Calculated properties

Li₂PdH₄ (space group I4/mmm, tetragonal)
functional: LDA+SOC
directionally averaged hole effective mass (harmonic mean): 1.215 mₑ

Mg2Sc2Ir4B (space group I4/mmm)
functional: r2SCAN+SOC
ΔE_f: -0.73 eV per atom

TiV₂SnS₈ (space group P2/m, monoclinic)
functional: r2SCAN+D3(BJ)
magnetic moment: 0.17 μ_B/atom

LiLuNiSn (space group F4̄3m, cubic)
functional: PBEsol
directionally averaged hole effective mass (harmonic mean): 0.280 mₑ
isotropic shear modulus μ (Hill approximation): 66.78 GPa
VRH-averaged elastic modulus E: 162.3 GPa
c11: 166.1 GPa
c12: 59.31 GPa

MgAgAl₄ (space group C2/m, monoclinic)
functional: HSE06
lowest zone-center optical phonon frequency (negative if imaginary): 77.97 cm-1

Zr2NbAu (space group P4/mmm)
functional: r2SCAN
ρ_ab (phonon-limited, 300 K): 31.32 μΩ-cm
phonon resistivity ρ_ph parallel to c at room temperature: 34.59 μΩ-cm
total EPC strength λ: 0.791
average distance an electron travels between collisions at room temperature: 3.112 nm

Hf₃MoN (space group Pm3̄m, cubic)
functional: rSCAN
volume: 16.9 Å³/atom

Sn2PtS3Te3 (space group P3m1)
functional: optB86b-vdW
ΔE_f: -0.30 eV per atom

Ti₂SnO₆ (space group P3̄1m, trigonal)
functional: SevenNet-l3i5 (machine-learned potential)
isotropic shear modulus μ (Hill approximation): 92.52 GPa
VRH-averaged elastic modulus E: 238.9 GPa
c11: 332.1 GPa
c12: 145.9 GPa
c13: 134.3 GPa
c33: 245.7 GPa

InGaAs₂O₈ (space group Immm, orthorhombic)
functional: LDA
calculated electronic band gap: 0.44 eV

Ti₂V₂N₃ (space group C2/m, monoclinic)
functional: PBEsol
volume: 10.0 Å³/atom

Be₄Te₃Se (space group Amm2, orthorhombic), +1% biaxial strain in the (010) plane
functional: AM05
volume: 22.2 Å³/atom